Formula  Symmetry  System  Functional  Result
rhombohedral Hf₆NbC₄N₃  R3m  -  r²SCAN  lattice parameter a 3.246 angstrom; c-axis lattice parameter 55.26 angstrom; density 12.39 g cm⁻³; average nearest-neighbor distance ⟨dNN⟩ 2.263 angstrom; shortest Hf nearest-neighbour distance 2.206 angstrom; maximum distance from Hf to its first-shell neighbors 2.350 angstrom
trigonal ordered W₀.₅Mo₀.₅SiC₂  P3m1  biaxially strained by +1% in the (0001) plane, cell otherwise fixed  PET-OMAD-S (machine-learned potential)  elastic strain energy 3.415 meV/atom; mean in-plane stress (negative in compression) 4.678 GPa
tetragonal GeScInSe₄  I-4m2  -  LAK  average volume per atom 25.4 Å^3/atom
orthorhombic CSi₇  Amm2  uniaxially strained by -0.5% along [010]  GGA-PBEsol  lattice parameter a 3.636 angstrom; unit-cell parameter b 7.328 angstrom; c-axis lattice parameter 10.39 angstrom; density 2.502 g cm⁻³; average nearest-neighbor distance ⟨dNN⟩ 2.138 angstrom; shortest C nearest-neighbour distance 1.984 angstrom